crystal  space group  functional  net magnetic moment μ [μB per atom]
tetragonal NbO10V9  I41/a  r2SCAN+U  0.00